Simulation summary

Task: estimate the LDA result for the (100) surface of orthorhombic ordered Ga0.4Al0.6As0.2Sb0.8 (space group Imm2) (6.5 Å thick film).
Answer: ionization energy 4.85 eV

Task: estimate the GGA-PBEsol result for monoclinic KCrAs2S7 (space group C2).
Answer: As–neighbour distance averaged over the 4 closest atoms 2.195 Å

Q: What does GGA-PBE give for a sheet of W2Mo2Se3STe4 (remark: doubtful)?
A: The ionization energy is 5.52 eV.

Experimentally, Fe (δ, Im-3m) has a mean surface energy of 1.91 J/m² (at melting point, in argon, zero creep).
Task: estimate the GGA-PBEsol result for the (001) surface of cubic Fe (space group Fm-3m) (13.6 Å thick film) (remark: doubtful).
Answer: surface energy per unit area 3.83 J m⁻²